| crystal | space group | system | method | remark | result |
|---|---|---|---|---|---|
| In3GaP4 | Cm | - | GGA-PBE | - | hole mass (harmonic mean over directions) 0.153 m_e |
| Na2Ta2O3S3 | #146 | - | r²SCAN | - | hole mass (harmonic mean over directions) 0.767 m_e |
| CdZnP4 (cadmium zinc phosphide) | #22 | - | GGA-PBEsol | - | hole mass (harmonic mean over directions) 0.848 m_e |
| PbZrO2Br2 | #99 | - | PBE+D3(BJ) | doubtful | hole mass (harmonic mean over directions) 1.033 m_e |
| PtPdS4 | - | sheet, +1.5% biaxial strain in its plane | GGA-PBEsol | - | hole mass (harmonic mean over directions) 0.936 m_e; energy relative to the unstrained cell 4.807 meV/atom; mean in-plane stress, positive in tension 1.464 N/m |
| hexagonal WSi2 | - | -3% (0001) biaxial strain | GGA-PBE | doubtful: the gap is so narrow that the bands may be inverted | hole mass (harmonic mean over directions) 0.566 m_e |
| GaAlN2 (gallium aluminum nitride) | #156 | -1.5% (0001) biaxial strain | GGA-PBE | - | hole mass (harmonic mean over directions) 0.689 m_e; energy relative to the unstrained cell 7.062 meV/atom; mean in-plane stress, positive in tension -6.766 GPa |
| Cu2BiGaO4 (copper bismuth gallium oxide) | #164 | - | r²SCAN | doubtful | hole mass (harmonic mean over directions) 1.954 m_e |